First-principles data

## ordered Mg$_{0.5}$Cd$_{0.5}$SnAs$_{2}$ [I$\bar{4}$, no. 82], T/K = 600
r²SCAN+rVV10 results
median heat-carrier MFP: 93 nm
median group velocity v$_{g}$ of the heat carriers: 2.1 km/s
thermal-conductivity-weighted median phonon lifetime: 40 ps

## Nd4O4Se3 [Amm2]
r²SCAN + spin-orbit coupling results
intrinsic S$_{aa}$(900 K): -441 uV/K
b-axis Seebeck coefficient α$_{b}$ (undoped, T = 900 K): 609 uV/K
intrinsic Seebeck coefficient along the c axis at 900 K: 267 uV/K